Computed values

| Crystal | Case | Theory | Remark | ΔV_vac relative to the unmodified surface, referenced to the bulk-like potential in the slab interior [eV] |
|---|---|---|---|---|
| hydroxylated wurtzite ZnO(0001), with 5.6 bridging OH per nm², after adsorbing 5.5 HCl per nm² | 1.08 nm² cell | RPBE//r²SCAN+rVV10 | a rebuilt layer, which a real surface needn't reach; the polar slab has an unscreened field | 2.74 |
| reconstructed, F-bearing fluorinated monoclinic HfO2(-111) after substitution of F for O (4.6 O sites per nm², 2 F per site) | 1.31 nm² supercell | RPBE//r²SCAN+rVV10 | a rebuilt layer, which a real surface needn't reach | -0.30 |